Q: What does DFT-r2SCAN give for Zr substituting for Hf at the (100) twin boundary in monoclinic HfO2 (most stable site, charge 0, one solute atom per 1.10 nm²)?
A: The shortest Zr-O distance from the solute is 2.06 Å, the Zr solute charge from Bader analysis is 2.69 e and the atomic volume of the Zr solute (Voronoi) is 9.4 Å^3.